{"formula": "Ag2MgGeO4", "sg": "No. 82", "case": "aluminum atom occupying a germanium lattice site", "xc": "r2SCAN with HSE06 band edges", "unpaired electrons (charge 0)": 1, "unpaired electrons (charge -1)": 0.00}
{"formula": "RbCu2VS4", "sg": "No. 40", "case": "sulfur self-interstitial", "xc": "r2SCAN with HSE06 band edges", "unpaired electrons (charge +1)": 1, "unpaired electrons (charge 0)": 0.00, "unpaired electrons (charge -1)": 1}
{"formula": "3R-tungsten disulfide", "case": "interstitial hydrogen", "xc": "r2SCAN+rVV10 with HSE06 band edges", "unpaired electrons (charge +1)": 0.00, "unpaired electrons (charge 0)": 1, "unpaired electrons (charge -1)": 0.00}
{"formula": "C-type lutetium pyrosilicate", "case": "lutetium self-interstitial", "xc": "r2SCAN with HSE06 band edges", "remark": "further charges may be stable", "unpaired electrons (charge +3)": 0.00, "unpaired electrons (charge +2)": 1, "unpaired electrons (charge +1)": 0.00}
{"formula": "LaSeF (lanthanum fluoride selenide)", "sg": "No. 194", "case": "vacancy on the fluorine sublattice", "xc": "r2SCAN with HSE06 band edges", "unpaired electrons (charge +1)": 0.00, "unpaired electrons (charge 0)": 1}
{"formula": "Sc4In2O9", "sg": "No. 165", "case": "magnesium atom occupying a scandium lattice site, crystallographic site 4d, x/a = 1/3, y/b = 2/3, z/c = 0.31", "xc": "r2SCAN with HSE06 band edges", "remark": "further charges may be stable", "unpaired electrons (charge 0)": 1, "unpaired electrons (charge -1)": 0.00}
{"formula": "Ga8As7P", "sg": "No. 216", "case": "antisite phosphorus on the gallium sublattice, 16e site (0.13, 0.13, 0.13)", "xc": "r2SCAN with HSE06 band edges", "remark": "further charges may be stable", "unpaired electrons (charge +2)": 0.00, "unpaired electrons (charge +1)": 1, "unpaired electrons (charge 0)": 0.00}
{"formula": "Ca2TiSnSi2O10", "sg": "No. 2", "case": "antimony atom occupying a tin lattice site", "xc": "r2SCAN with HSE06 band edges", "unpaired electrons (charge +1)": 0.00, "unpaired electrons (charge 0)": 1, "unpaired electrons (charge -1)": 0.00}